Computed values

| Crystal | Space group | System | Functional | Result |
|---|---|---|---|---|
| Re-Mn-Zn compound ReMn3Zn4 | P4/mmm, #123 | - | MACE-MPA-0 (machine-learned potential) | ΔH_f 0.1 eV per atom |
| ordered In0.5Al0.5P0.5As0.5 | P3m1, #156 | +1.5% axial strain in the [11-20] direction | GFN1-xTB (tight binding) | frequency of the lowest Γ-point optical mode (negative values denote imaginary frequencies) 22.67 cm⁻¹ |
| KLiMoN2 (potassium lithium molybdenum nitride) | P-4m2, #115 | - | PBE | volume per atom 17 Å^3/atom |
| MgAl2S2Se2 | R-3m, #166 | under biaxial strain of -1.6% in the (0001) plane | LDA | computed E_gap 2.2 eV |